At the r²SCAN with spin–orbit coupling level, Hf2CoAs2 (P63/mmc) shows a magnetocrystalline anisotropy energy per unit volume of -0.45 MJ/m³ and a magnetic anisotropy ΔE of -0.24 meV per magnetic atom.
At the r²SCAN with spin–orbit coupling level, tetragonal CoSe shows a magnetocrystalline anisotropy energy per unit volume of 0.94 MJ/m³ and a magnetic anisotropy ΔE of 0.21 meV per magnetic atom.
At the r²SCAN with spin–orbit coupling level, tetragonal Co2NbSc (No. 123) shows a magnetocrystalline anisotropy energy per unit volume of -0.26 MJ/m³ and a magnetic anisotropy ΔE of -0.050 meV per magnetic atom.
According to r²SCAN with spin–orbit coupling, ZrTaCo2Ir2Zn2 (P-4m2) has a magnetocrystalline anisotropy energy per unit volume of -3.95 MJ/m³ and a magnetic anisotropy ΔE of -1.4 meV per magnetic atom.
According to r²SCAN with spin–orbit coupling, orthorhombic Ru2Ba3LiO9 (No. 63) has a magnetocrystalline anisotropy energy per unit volume of 1.53 MJ/m³ and a magnetic anisotropy ΔE of 0.98 meV per magnetic atom.
According to r²SCAN with spin–orbit coupling, CuNiCoSe4 (Imma) has a magnetocrystalline anisotropy energy per unit volume of 0.018 MJ/m³ and a magnetic anisotropy ΔE of 0.014 meV per magnetic atom.
At the r²SCAN with spin–orbit coupling level, tetragonal CuPdV (No. 129) shows a magnetocrystalline anisotropy energy per unit volume of 0.066 MJ/m³ and a magnetic anisotropy ΔE of 0.016 meV per magnetic atom.
At the r²SCAN with spin–orbit coupling level, CrSbS4 (C2/m) shows a magnetocrystalline anisotropy energy per unit volume of 0.0046 MJ/m³ and a magnetic anisotropy ΔE of 0.0036 meV per magnetic atom.
At the r²SCAN with spin–orbit coupling level, trigonal IrFe8Nb3 (No. 156) shows a magnetocrystalline anisotropy energy per unit volume of -0.048 MJ/m³ and a magnetic anisotropy ΔE of -0.0060 meV per magnetic atom.
According to r²SCAN with spin–orbit coupling, tetragonal CuCo8 (No. 139) has a magnetocrystalline anisotropy energy per unit volume of 0.089 MJ/m³, a magnetic anisotropy ΔE of 0.0068 meV per magnetic atom, a magnetocrystalline anisotropy field μ₀H_A of 0.13 T, a magnetic hardness parameter of 0.19 and a theoretical maximum energy product of 165 kJ/m³.
According to r²SCAN with spin–orbit coupling, FeAsO4 (Pmn21) has a magnetocrystalline anisotropy energy per unit volume of 0.061 MJ/m³ and a magnetic anisotropy ΔE of 0.025 meV per magnetic atom.
According to r²SCAN with spin–orbit coupling, VCrAlC (P-3m1) has a magnetocrystalline anisotropy energy per unit volume of 0.064 MJ/m³ and a magnetic anisotropy ΔE of 0.018 meV per magnetic atom.
According to r²SCAN with spin–orbit coupling, PbFCl-type EuBrF (No. 129) has a magnetocrystalline anisotropy energy per unit volume of 0.55 MJ/m³ and a magnetic anisotropy ΔE of 0.22 meV per magnetic atom.
At the r²SCAN with spin–orbit coupling level, tetragonal ZnVTi2 (No. 123) shows a magnetocrystalline anisotropy energy per unit volume of 0.083 MJ/m³ and a magnetic anisotropy ΔE of 0.032 meV per magnetic atom.
At the r²SCAN with spin–orbit coupling level, monoclinic FeLiGe2O6 (No. 15) shows a magnetocrystalline anisotropy energy per unit volume of 0.047 MJ/m³ and a magnetic anisotropy ΔE of 0.032 meV per magnetic atom.
At the r²SCAN with spin–orbit coupling level, orthorhombic Ru4VTa3 (No. 47) shows a magnetocrystalline anisotropy energy per unit volume of 0.055 MJ/m³ and a magnetic anisotropy ΔE of 0.042 meV per magnetic atom.
At the r²SCAN with spin–orbit coupling level, monoclinic FeBiO3 (No. 6) shows a magnetocrystalline anisotropy energy per unit volume of 0.080 MJ/m³ and a magnetic anisotropy ΔE of 0.034 meV per magnetic atom.
At the r²SCAN with spin–orbit coupling level, rhombohedral W2MnLa2Ba2O12 (No. 166) shows a magnetocrystalline anisotropy energy per unit volume of 0.12 MJ/m³ and a magnetic anisotropy ΔE of 0.20 meV per magnetic atom.
At the r²SCAN with spin–orbit coupling level, ScCo5Zn7 (Imm2) shows a magnetocrystalline anisotropy energy per unit volume of 0.53 MJ/m³, a magnetic anisotropy ΔE of 0.11 meV per magnetic atom, a magnetocrystalline anisotropy field μ₀H_A of 2.6 T, a magnetic hardness parameter of 1.62 and a theoretical maximum energy product of 50 kJ/m³.
At the r²SCAN with spin–orbit coupling level, trigonal TaCrYO6 (No. 163) shows a magnetocrystalline anisotropy energy per unit volume of -0.19 MJ/m³ and a magnetic anisotropy ΔE of -0.13 meV per magnetic atom.
At the r²SCAN with spin–orbit coupling level, orthorhombic MnRb2Se3 (No. 63) shows a magnetocrystalline anisotropy energy per unit volume of 0.0048 MJ/m³ and a magnetic anisotropy ΔE of 0.0055 meV per magnetic atom.
At the r²SCAN with spin–orbit coupling level, tetragonal GaVIr2 (No. 123) shows a magnetocrystalline anisotropy energy per unit volume of 0.34 MJ/m³ and a magnetic anisotropy ΔE of 0.12 meV per magnetic atom.
At the r²SCAN with spin–orbit coupling level, trigonal TaTiCrO6 (No. 163) shows a magnetocrystalline anisotropy energy per unit volume of -0.048 MJ/m³ and a magnetic anisotropy ΔE of -0.028 meV per magnetic atom.
At the r²SCAN with spin–orbit coupling level, FeVSe2 (P-4m2) shows a magnetocrystalline anisotropy energy per unit volume of -0.20 MJ/m³ and a magnetic anisotropy ΔE of -0.051 meV per magnetic atom.
According to r²SCAN with spin–orbit coupling, orthorhombic Ga2Ru3Mn (No. 65) has a magnetocrystalline anisotropy energy per unit volume of 0.27 MJ/m³, a magnetic anisotropy ΔE of 0.14 meV per magnetic atom, a magnetocrystalline anisotropy field μ₀H_A of 1.9 T, a magnetic hardness parameter of 1.61 and a theoretical maximum energy product of 26 kJ/m³.
At the r²SCAN with spin–orbit coupling level, KGdSe4 (P4/nbm) shows a magnetocrystalline anisotropy energy per unit volume of -0.35 MJ/m³ and a magnetic anisotropy ΔE of -0.35 meV per magnetic atom.
At the r²SCAN with spin–orbit coupling level, tetragonal ZnCo5Ti4 (No. 123) shows a magnetocrystalline anisotropy energy per unit volume of -0.17 MJ/m³ and a magnetic anisotropy ΔE of -0.028 meV per magnetic atom.
According to r²SCAN with spin–orbit coupling, Co3Zn2 (R-3m) has a magnetocrystalline anisotropy energy per unit volume of -0.10 MJ/m³ and a magnetic anisotropy ΔE of -0.012 meV per magnetic atom.
According to r²SCAN with spin–orbit coupling, orthorhombic FeZr2Si (No. 38) has a magnetocrystalline anisotropy energy per unit volume of 0.21 MJ/m³ and a magnetic anisotropy ΔE of 0.092 meV per magnetic atom.
According to r²SCAN with spin–orbit coupling, tetragonal Pt9Fe2Ti (No. 123) has a magnetocrystalline anisotropy energy per unit volume of 0.89 MJ/m³ and a magnetic anisotropy ΔE of 0.50 meV per magnetic atom.
According to r²SCAN with spin–orbit coupling, MgMnRhCu (I-4m2) has a magnetocrystalline anisotropy energy per unit volume of -0.0097 MJ/m³ and a magnetic anisotropy ΔE of -0.0034 meV per magnetic atom.
According to r²SCAN with spin–orbit coupling, tetragonal Cu2V3 (No. 139) has a magnetocrystalline anisotropy energy per unit volume of 0.014 MJ/m³ and a magnetic anisotropy ΔE of 0.0029 meV per magnetic atom.